Calculated properties

Task: estimate the r2SCAN result for Al2Cd6Ta (No. 139).
Answer: density 8.50 g/cm³, energy above competing phases 149 meV/atom, cohesive energy 2.36 eV/atom and states at Fermi level 0.39 per eV per atom

Task: estimate the r2SCAN result for Ac3GeN (No. 221).
Answer: density 8.80 g/cm³, energy above competing phases 147 meV/atom, cohesive energy 4.63 eV/atom and states at Fermi level 0.57 per eV per atom

Q: What does r²SCAN+rVV10 give for FeBaKS4 (No. 62)?
A: The density is 3.39 g/cm³, the energy above competing phases is 146 meV/atom, the cohesive energy is 4.08 eV/atom and the states at Fermi level is 0.28 per eV per atom.

Q: What does r2SCAN give for NbZr2Si2 (No. 65)?
A: The density is 6.25 g/cm³, the energy above competing phases is 55 meV/atom, the cohesive energy is 6.29 eV/atom and the states at Fermi level is 0.42 per eV per atom.

Task: estimate the r2SCAN result for BeGeB2N4 (No. 82).
Answer: density 4.48 g/cm³, energy above competing phases 141 meV/atom and cohesive energy 5.83 eV/atom

Task: estimate the r2SCAN result for SrY2Zr6N9 (P-3m1).
Answer: density 6.64 g/cm³, energy above competing phases 6 meV/atom, cohesive energy 6.72 eV/atom and states at Fermi level 0.24 per eV per atom

Task: estimate the r²SCAN+rVV10 result for Pa2GeSe (No. 141).
Answer: density 10.59 g/cm³, energy above competing phases 5 meV/atom, cohesive energy 6.10 eV/atom and states at Fermi level 0.79 per eV per atom

Q: What does r2SCAN give for Ga2AuCo3 (No. 51)?
A: The density is 10.79 g/cm³, the energy above competing phases is 134 meV/atom, the cohesive energy is 3.88 eV/atom and the states at Fermi level is 0.54 per eV per atom.

Task: estimate the r2SCAN result for Hf4MgN5 (No. 87).
Answer: density 11.84 g/cm³, energy above competing phases 17 meV/atom, cohesive energy 6.94 eV/atom and states at Fermi level 0.19 per eV per atom

Task: estimate the r²SCAN+rVV10 result for LiYS2 (C2/m).
Answer: density 3.29 g/cm³, energy above competing phases 44 meV/atom and cohesive energy 5.12 eV/atom

Task: estimate the r2SCAN result for W2NbRbO9 (No. 35).
Answer: density 6.11 g/cm³, energy above competing phases -10 meV/atom and cohesive energy 6.27 eV/atom

Q: What does r2SCAN give for In4HgGe4Si5As6 (No. 9)?
A: The density is 5.23 g/cm³, the energy above competing phases is 96 meV/atom and the cohesive energy is 3.39 eV/atom.

Task: estimate the r2SCAN result for PdBaNa (No. 62).
Answer: density 4.99 g/cm³, energy above competing phases 70 meV/atom, cohesive energy 2.73 eV/atom and states at Fermi level 0.30 per eV per atom

Q: What does r2SCAN give for Ni5Fe3Si (No. 123)?
A: The density is 7.84 g/cm³, the energy above competing phases is 90 meV/atom, the cohesive energy is 4.81 eV/atom and the states at Fermi level is 0.50 per eV per atom.

Q: What does r2SCAN give for V4Li3NaO12 (No. 1) (no spin)?
A: The density is 2.96 g/cm³ and the cohesive energy is 5.43 eV/atom.

Q: What does r2SCAN give for W4Y9LiO24 (No. 2)?
A: The density is 6.33 g/cm³, the energy above competing phases is 54 meV/atom and the cohesive energy is 6.91 eV/atom.

Q: What does r²SCAN+rVV10 give for NaYGeS3 (P21/m)?
A: The density is 3.45 g/cm³ and the cohesive energy is 4.61 eV/atom.

Q: What does r²SCAN+rVV10 give for Cs7SiAs7SeS14 (No. 1)?
A: The density is 3.51 g/cm³, the energy above competing phases is 50 meV/atom and the cohesive energy is 3.37 eV/atom.

Q: What does r2SCAN give for AlLiNaCsO3 (No. 40)?
A: The density is 3.88 g/cm³ and the cohesive energy is 4.46 eV/atom.

Q: What does r2SCAN give for Ru2Si3 (P-3m1)?
A: The density is 6.81 g/cm³, the energy above competing phases is 237 meV/atom, the cohesive energy is 5.70 eV/atom and the states at Fermi level is 0.52 per eV per atom.
Experimentally, Ru2Si3 (Pbcn) has a density of 6.96 g/cm³ (300 K).

Task: estimate the r2SCAN result for AlTlRbCsS4 (No. 15).
Answer: density 3.98 g/cm³, energy above competing phases 11 meV/atom and cohesive energy 3.53 eV/atom

Q: What does r2SCAN give for Nb2TiHfC4 (No. 119)?
A: The density is 8.46 g/cm³, the energy above competing phases is 19 meV/atom, the cohesive energy is 7.64 eV/atom and the states at Fermi level is 0.27 per eV per atom.

Task: estimate the PBEsol result for Sc10Zr5Ru10Ag9Ga (I4).
Answer: density 8.24 g/cm³, energy above competing phases 19 meV/atom and states at Fermi level 0.34 per eV per atom

Q: What does r2SCAN give for ZnO (No. 65)?
A: The density is 6.13 g/cm³, the energy above competing phases is 115 meV/atom and the cohesive energy is 3.65 eV/atom.
As measured, ZnO (P63mc) has a density of 5.606 g/cm³ (bulk). As measured, ZnO (hexagonal, P63mc) has a cohesive energy of 724 kJ/mol (atomization energy at 0 K).

Task: estimate the r2SCAN result for SrO (P63/mmc).
Answer: density 5.03 g/cm³, energy above competing phases 33 meV/atom and cohesive energy 5.26 eV/atom
As measured, SrO (Fm-3m) has a cohesive energy of 5.19 eV per atom. As measured, SrO (cubic, Fm-3m) has a density of 4.99 g/cm³ (single crystal, 300 K).

Q: What does r2SCAN give for Ti2LuB6 (No. 166)?
A: The density is 6.62 g/cm³, the cohesive energy is 6.60 eV/atom and the states at Fermi level is 0.207 per eV per atom.

Task: estimate the r2SCAN result for In2ZnGeN4 (No. 33).
Answer: density 6.58 g/cm³, energy above competing phases 16 meV/atom and cohesive energy 3.85 eV/atom

Q: What does r²SCAN+rVV10 give for tetragonal SiS2 (No. 122)?
A: The density is 2.36 g/cm³, the energy above competing phases is 6 meV/atom and the cohesive energy is 4.39 eV/atom.
When SiS2 (Ibam) is measured, the density is 2020 kg/m³ (298 K) and the cohesive energy is 4.21 eV per atom (heats of formation).

Task: estimate the r2SCAN result for Ba3NbVO9 (No. 1).
Answer: density 5.32 g/cm³, energy above competing phases 71 meV/atom and cohesive energy 5.93 eV/atom

Q: What does r2SCAN give for AgTiTa6S14 (P63/m)?
A: The density is 6.23 g/cm³, the energy above competing phases is 23 meV/atom, the cohesive energy is 5.57 eV/atom and the states at Fermi level is 0.24 per eV per atom.

Task: estimate the r2SCAN result for CoN (No. 136).
Answer: density 5.85 g/cm³, energy above competing phases 243 meV/atom, cohesive energy 4.52 eV/atom and states at Fermi level 0.45 per eV per atom

Task: estimate the PBEsol result for Nb3LaO9 (No. 51).
Answer: density 5.17 g/cm³ and energy above competing phases 16 meV/atom